Computed values

compound  space group  case  theory  remark  formation energy E_f [eV]
Ga2PSb  P1  neutral Ga interstitial, 24-atom cell, from the pure elements  BLYP  doubtful: it includes the strain energy of another functional's geometry  2.8
In2GaTe2Se  I4mm  V_Te⁰ (next to 1 Ga and 5 In), 30-atom cell, from the pure elements  DFT-HSE06  doubtful: it includes the strain energy of another functional's geometry  0.9